Calculated properties

Within DFT-r2SCAN, Pt3LuGe (P4mm) is found to have an E_form of -0.95 eV per atom.